DFT results

r2SCAN+rVV10 gives α-quartz SiO$_2$(0001) with 9.7 OH per nm² before adsorption, all in geminal Si(OH)2 pairs, after taking up 5.6 HCl per nm² (simulation cell with a 1.44 nm² cross-section parallel to the surface) a mean Bader charge (added H bonded to 1 O) of 0.63 e and a mean H-O bond length (added H bonded to 1 O) of 1.028 Å.
r2SCAN ΔSCF on r2SCAN+rVV10 geometries predicts that a C atom (in C4H12NSi; bonded to 3 H and N; one of 2 alike) of reacted SiMe3(NMe2) (split into C4H12NSi (on Ga and N) and CH3 (on Ga)) on clean (10$\bar{1}$0)-oriented GaN surface (1.01 nm⁻² coverage) (remark: not checked against measurements; other products may be lower) has a core-level C 1s binding-energy shift (relative to C bonded to 3 H and N in gaseous SiMe3(NMe2)) of 0.11 eV, an initial-state part of the C 1s shift (relative to C bonded to 3 H and N in gaseous SiMe3(NMe2)) of 1.61 eV and a final-state (screening) part of the C 1s shift (relative to C bonded to 3 H and N in gaseous SiMe3(NMe2)) of -1.50 eV.
HSE06 on r2SCAN+rVV10 geometries gives an isolated slab with 6 metal-atom layers built from bulk P42/nmc HfO$_2$ in the (001) orientation (top and bottom surfaces each with 1 additional O bonded as peroxide per 25 Å² in-plane cell, indices in the 3.6 × 3.6 × 5.2 Å basis) (remark: not checked against measurements; it may have no barrier to the lower form; only metastable; the k-mesh can miss a band edge) an electron affinity (from the bulk band edge, face with the higher vacuum level) of 2.81 eV and an electron affinity (from the bulk band edge, face with the lower vacuum level) of 2.69 eV.
harmonic transition-state theory on optB88-vdW//rev-vdW-DF2 gives the splitting of cyclo[CH(SiH$_2$)CHCHCHCH] into cyclo[CH(SiH)CHCHCHCH] and atomic hydrogen on silicon-terminated MnP-type RhSi(011) (all species adsorbed, axes b < a < c) (remark: the same calculation in rev-vdW-DF2 missed its lab check on barriers) a log10 of the forward rate constant in s⁻¹ (200 °C) of 8.2, a log10 of the forward rate constant in s⁻¹ (300 °C) of 9.1, a log10 of the forward rate constant in s⁻¹ (400 °C) of 9.8 and a log10 of the backward rate constant in s⁻¹ (300 °C, per site at unit coverages) of 9.8.
HSE06 predicts that a peroxy linkage formed by self-trapped holes (charge state +2) in an amorphous oxide of In and Ga in the atomic ratio 1:5 (within a few Å of a VBM O site, initial bond lengths: O–Ga 1.86 Å, O–In 2.03 and 2.13 Å) (remark: a learned potential made the glass; not checked against measurements, and a related check on crystals missed; a single hole may be bound too weakly; one site in one model) has an effective correlation energy U of -0.70 eV.
ωB97X-D3(BJ) gives gaseous Pt(CO)2(OH2) (name: aquadicarbonylplatinum) a Hirshfeld charge on the Pt atom of 0.06 e, a Hirshfeld charge on each carbonyl ligand of -0.08 e and a Hirshfeld charge on the aqua ligand of 0.11 e.
RPBE on r2SCAN geometries predicts that the Al vacancy at the unstable stacking fault for [001] slip on (110) in RuAl (Pm$\bar{3}$m) (remark: not checked against measurements; the reference site may not be converged; the straight path's top, though a path that relaxes sideways is lower) has a segregation energy (on the site nearest the fault plane, negative if bound) of -0.524 eV.
ωB97M-V/SMD//B3LYP-D4 with 12 explicit outer waters predicts that the aqueous equilibrium [Co(H2O)6]³⁺ + C5H7O2⁻ ⇌ [Co(C5H7O2)(H2O)4]²⁺ + 2 H2O (ligand, in any protonation state: acetylacetonate) (remark: this method missed its lab check; the method's mean absolute error on like measurements is 1.8 log units; a ligand is largely a radical, so the oxidation state is only formal) has a log10 of the binding constant at 25 °C of 15.4 and a standard Gibbs energy of reaction at 25 °C of -87.7 kJ/mol.